First-principles data

Q: What does HSE06 give for K2NiF4-type FeK$_{2}$F$_{4}$?
A: The calculated band gap is 3.6 eV.

Task: estimate the HSE06 result for KCu$_{3}$O$_{10}$As$_{2}$ (C2/m, no. 12).
Answer: calculated band gap 1.9 eV

Task: estimate the HSE06 result for PaCu$_{2}$K$_{2}$S$_{4}$ (C2/m, no. 12).
Answer: calculated band gap 1.5 eV

Q: What does r2SCAN+U give for Mn$_{2}$NiLi$_{2}$O$_{6}$ (Cmce, no. 64)?
A: The calculated band gap is 2.1 eV.

Task: estimate the r2SCAN+rVV10 result for C$_{16}$H$_{15}$ClN$_{4}$O$_{2}$ (P$\bar{1}$, no. 2).
Answer: calculated band gap 2.1 eV

Q: What does HSE06 give for TaRh$_{3}$Sr$_{8}$O$_{16}$ (I$\bar{4}$, no. 82)?
A: The calculated band gap is 0.4 eV.

Q: What does HSE06 give for TcI$_{4}$ (technetium tetraiodide) (P2/c, no. 13)?
A: The calculated band gap is 1.4 eV.

Task: estimate the HSE06 result for SnZnP$_{2}$O$_{7}$ (P$\bar{1}$, no. 2).
Answer: calculated band gap 4.3 eV